DFT results

CsKTeO3 (#164) by HSE06 → calculated smallest direct gap 4.84 eV
Cs2CdGe4 (#44) by HSE06 → calculated smallest direct gap 1.98 eV
RbTaOCl4 (#13) by HSE06 → calculated smallest direct gap 4.24 eV, calculated E_gap with SO coupling 4.17 eV
ThTi2O6 (C2/m) by HSE06 → calculated smallest direct gap 4.99 eV, calculated E_gap with SO coupling 4.65 eV, crystallographic density D_x 6.11 g/cm3, energy relative to competing phases -2 meV per atom [experimental value: density 6.08 g/cm³ (β, brannerite, single crystal, from lattice constants, X-ray)]
tetragonal Na3SbS4 (#114) by HSE06 → calculated smallest direct gap 3.12 eV
RbLaTa2O7 (#123) by HSE06 → calculated smallest direct gap 4.06 eV
Li4SrP2 (#166) by HSE06 → calculated smallest direct gap 2.47 eV
Na3TaSeS3 (R3m) by r2SCAN → calculated smallest direct gap 2.48 eV
Na2LiGa3Te6 (#43) by r2SCAN+rVV10 → calculated smallest direct gap 2.09 eV
Na4CuAuSb2 (#12) by HSE06 → calculated smallest direct gap 1.00 eV
NbBr2F2 (#71) by HSE06 → calculated smallest direct gap 3.02 eV
Na3LuF6 (#146) by r2SCAN → calculated smallest direct gap 6.40 eV
Ba2TiSnO6 (Amm2) by HSE06 → calculated smallest direct gap 4.23 eV
NaAlSe2 (#140) by HSE06 → calculated smallest direct gap 3.50 eV, crystallographic density D_x 3.73 g/cm3, energy relative to competing phases 28 meV per atom
antifluorite K2Se by HSE06 → calculated smallest direct gap 3.13 eV
K2TiS3 (#15) by HSE06 → calculated smallest direct gap 2.12 eV
Ca2H2O (#164) by HSE06+D3 → calculated smallest direct gap 5.06 eV, crystallographic density D_x 2.61 g/cm3, energy relative to competing phases 68 meV per atom
Cs3InF6 (#225) by HSE06 → calculated smallest direct gap 7.80 eV
Cs3CrN3 (C2/m) by HSE06 → calculated smallest direct gap 1.80 eV
AlGeSe (#164) by HSE06+D3 → calculated smallest direct gap 1.53 eV, crystallographic density D_x 4.24 g/cm3, energy relative to competing phases 13 meV per atom
LiBi(IO3)4 (Cc) by HSE06 → calculated smallest direct gap 4.34 eV
TlOH (#62) by HSE06+D3 → calculated smallest direct gap 3.10 eV, crystallographic density D_x 7.22 g/cm3 [experimental value: TlOH (phase not stated): density 7.44 g/cm³ (298 K)]
cubic perovskite PbGeO3 by HSE06 → calculated smallest direct gap 3.01 eV
Li4MgSeS2 (#166) by HSE06 → calculated smallest direct gap 4.23 eV, crystallographic density D_x 2.46 g/cm3, energy relative to competing phases 36 meV per atom